LaCuOSe (lanthanum copper oxyselenide) (space group P4/nmm, tetragonal), keeping the LaCuOTe lattice / HSE06 hybrid DFT / theoretical minimum direct band gap: 2.076 eV [measured: unstrained LaCuOSe (ZrCuSiAs type, P4/nmm): band gap 2.8 eV]
lanthanum yttrium palladium oxide (LaY₃Pd₄O₁₀) (space group Pm, monoclinic), biaxially strained by -1.2% in the (001) plane / HSE06 hybrid DFT / theoretical minimum direct band gap: 3.103 eV
Mg₂Zn₃S₄Te (space group R3m, rhombohedral), biaxially strained by +0.75% in the (0001) plane / GW (G0W0 from r2SCAN) / theoretical minimum direct band gap: 1.750 eV
AlB₃P₂As₂ (space group P3m1, trigonal), +2% (0001) biaxial strain, out-of-plane dimension fixed / HSE06 hybrid DFT (remark: doubtful) / theoretical minimum direct band gap: 0.774 eV
Ca₃STe₂ (space group P3̄m1, trigonal), keeping the Sr₃STe₂ lattice / evGW0@r2SCAN / theoretical minimum direct band gap: 3.573 eV
WMo3S8 (space group P-6m2), +2.25% shear strain between [1-100] and [0001] / HISS / theoretical minimum direct band gap: 1.931 eV
gallium scandium nitride (Ga₅Sc₃N₈) (space group P3m1, trigonal), keeping the Ga₅Al₃N₈ lattice / DFT (PBEsol) / theoretical minimum direct band gap: 2.902 eV
La₄O₄TeS (space group Cmmm, orthorhombic) / DD-r2SCANH / theoretical minimum direct band gap: 3.953 eV
Ca2AuBi (space group Fm-3m) / B3LYP (remark: doubtful: the gap is so narrow that the bands may be crossed or inverted) / theoretical minimum direct band gap: 0.139 eV
NBrCl (space group P1̄, triclinic), biaxially strained by +2.4% in the (100) plane / rVV10 / theoretical minimum direct band gap: 1.476 eV
Sc3AlN4 (space group I4/mmm), at 2.5 GPa / DFT (PBEsol) / theoretical minimum direct band gap: 0.224 eV
yttrium scandium gallium nitride (YSc₂Ga₃N₆) (space group P3̄m1, trigonal) / LDA (VWN) / theoretical minimum direct band gap: 0.780 eV